r²SCAN predicts that a Dy4CoAl(511) slab [F-43m, cubic] has a surface energy per unit area of 1.3 J m⁻².
HSE gives ScHBr2 [Immm, orthorhombic] a calculated E_gap of 3.4 eV.
r²SCAN predicts that a Rb2LiSbCl6(111) slab [Fm-3m, cubic] (remark: may be polar) has a surface energy per unit area of 0.3 J m⁻².
r²SCAN+rVV10 predicts that body-centered cubic SeF6 has a ρ_calc of 3.04 g/cm3, a decomposition energy (negative if stable) of 20 meV/atom and a cohesive energy per atom of 2.93 eV per atom.